Calculated properties

1. FeCoC2O6 (R-3), -2.4% biaxial strain in the (0001) plane, other dimensions held: DFT (LDA) largest local spin magnetic moment μ_spin 3.413 Bohr magnetons, average of the two in-plane principal stresses (tension taken as positive) -8.093 GPa
2. Ho2O2Se (P-3m1): LAK largest local spin magnetic moment μ_spin 3.865 Bohr magnetons [observed: ordered moment = 9.3 μB (for Ho, 1.5 K)]